HSE06 hybrid DFT run on Pt2Ag (P3), Au_Pt (site 1 of 4), 1/24 substitution finished: average DOS within approximately ±0.4 eV of the Fermi level = 0.555 states/eV per atom
r2SCAN+rVV10 run on ZrMn6GaSn5 (P-6m2), Sn_i⁰, calculated in a cell of 39 atoms finished: average DOS within approximately ±0.4 eV of the Fermi level = 0.640 states/eV per atom, spin polarization near EF = -37.79 %, highest spin moment of any atom = 3.805 μB
DFT (PBEsol) run on Pt7Cu (Fm-3m), Re substituting for Cu, 1 in 4 (remark: doubtful) finished: average DOS within approximately ±0.4 eV of the Fermi level = 1.143 states/eV per atom
BEEF-vdW run on Zr2RhNiCu2In2 (P-4m2), V_Rh⁰, calculated in a cell of 32 atoms finished: average DOS within approximately ±0.4 eV of the Fermi level = 0.577 states/eV per atom
HSEsol run on NaCl-type InP, Sn_P, 1/27 substitution (remark: doubtful) finished: average DOS within approximately ±0.4 eV of the Fermi level = 0.326 states/eV per atom
r2SCAN meta-GGA run on Sr3Rh8B6 (Fmmm) finished: average DOS within approximately ±0.4 eV of the Fermi level = 0.261 states/eV per atom
r2SCAN+SOC run on Cu2Ag2Al3 (P1) finished: average DOS within approximately ±0.4 eV of the Fermi level = 0.269 states/eV per atom, mixing energy relative to Ag4Al3 and Cu4Al3 in the R3 structure = 32.37 meV/atom
PBEsol+SOC run on cubic perovskite BaMoO3 (Pm-3m) finished: average DOS within approximately ±0.4 eV of the Fermi level = 0.390 states/eV per atom